{"compound": "CrNa5Cl8", "space_group": "Cmmm", "method": "r2SCAN+U+rVV10 shifted to the HSE06 gap", "zero-frequency electronic refractive index": 1.65, "electronic dielectric constant": 2.71, "index of refraction at 589 nm": 1.67, "long-wavelength refractive-index anisotropy": 0.011, "birefringence at 589 nm": 0.013, "Abbe value": 32}
{"compound": "niobium tetrafluoride (NbF4)", "space_group": "I4/mmm", "method": "r2SCAN+rVV10 shifted to the HSE06 gap", "zero-frequency electronic refractive index": 1.71, "electronic dielectric constant": 2.93, "index of refraction at 589 nm": 1.77, "long-wavelength refractive-index anisotropy": 0.020, "birefringence at 589 nm": 0.033, "direct absorption onset at α = 1 μm⁻¹ [eV]": 3.47}
{"compound": "WTl2NaF6", "space_group": "C2/m", "method": "r2SCAN+U shifted to the HSE06 gap", "zero-frequency electronic refractive index": 1.82, "electronic dielectric constant": 3.30, "index of refraction at 589 nm": 1.87, "long-wavelength refractive-index anisotropy": 0.001, "birefringence at 589 nm": 0.002, "direct absorption onset at α = 1 μm⁻¹ [eV]": 4.55}
{"compound": "NaZnCl3", "space_group": "C2/c", "method": "r2SCAN+rVV10 shifted to the HSE06 gap", "zero-frequency electronic refractive index": 1.65, "electronic dielectric constant": 2.71, "index of refraction at 589 nm": 1.67, "long-wavelength refractive-index anisotropy": 0.011, "birefringence at 589 nm": 0.012, "Abbe value": 45}
{"compound": "BiInSn2Te5", "space_group": "Cmc21", "method": "r2SCAN shifted to the HSE06 gap + SOC", "zero-frequency electronic refractive index": 4.46, "electronic dielectric constant": 19.9, "index of refraction at 589 nm": 4.32, "long-wavelength refractive-index anisotropy": 0.672, "birefringence at 589 nm": 0.346, "direct absorption onset at α = 1 μm⁻¹ [eV]": 0.89}
{"compound": "CaNbSbO6", "space_group": "P-31c", "method": "r2SCAN shifted to the HSE06 gap", "zero-frequency electronic refractive index": 1.96, "electronic dielectric constant": 3.86, "index of refraction at 589 nm": 2.01, "long-wavelength refractive-index anisotropy": 0.138, "birefringence at 589 nm": 0.152, "Abbe value": 30}
{"compound": "ScCd2NaCl8", "space_group": "P2/m", "method": "r2SCAN+rVV10 shifted to the HSE06 gap", "zero-frequency electronic refractive index": 1.83, "electronic dielectric constant": 3.35, "index of refraction at 589 nm": 1.87, "long-wavelength refractive-index anisotropy": 0.040, "birefringence at 589 nm": 0.042, "Abbe value": 30}
{"compound": "Ba4AsTe2Cl", "space_group": "P2/m", "method": "r2SCAN+rVV10 shifted to the HSE06 gap", "zero-frequency electronic refractive index": 2.43, "electronic dielectric constant": 5.91, "index of refraction at 589 nm": 2.65, "long-wavelength refractive-index anisotropy": 0.058, "birefringence at 589 nm": 0.237, "direct absorption onset at α = 1 μm⁻¹ [eV]": 1.33}
{"compound": "C7HClKNO4", "space_group": "P2_1/c", "method": "r2SCAN+rVV10 shifted to the HSE06 gap", "zero-frequency electronic refractive index": 1.90, "electronic dielectric constant": 3.60, "index of refraction at 589 nm": 2.05, "long-wavelength refractive-index anisotropy": 0.535, "birefringence at 589 nm": 0.632, "direct absorption onset at α = 1 μm⁻¹ [eV]": 2.53}
{"compound": "Cs2N2S", "space_group": "C2/c", "method": "r2SCAN+rVV10 shifted to the HSE06 gap", "zero-frequency electronic refractive index": 2.11, "electronic dielectric constant": 4.46, "index of refraction at 589 nm": 2.64, "long-wavelength refractive-index anisotropy": 0.027, "birefringence at 589 nm": 0.098, "direct absorption onset at α = 1 μm⁻¹ [eV]": 2.36}
{"compound": "FrAgMgS2", "space_group": "Cmme", "method": "r2SCAN+rVV10 shifted to the HSE06 gap", "zero-frequency electronic refractive index": 2.12, "electronic dielectric constant": 4.49, "index of refraction at 589 nm": 2.21, "long-wavelength refractive-index anisotropy": 0.060, "birefringence at 589 nm": 0.071, "Abbe value": 17}
{"compound": "PdTeCl2", "space_group": "P-1", "method": "r2SCAN+rVV10 shifted to the HSE06 gap", "zero-frequency electronic refractive index": 3.00, "electronic dielectric constant": 8.99, "index of refraction at 589 nm": 4.00, "long-wavelength refractive-index anisotropy": 0.375, "birefringence at 589 nm": 0.703, "direct absorption onset at α = 1 μm⁻¹ [eV]": 1.96}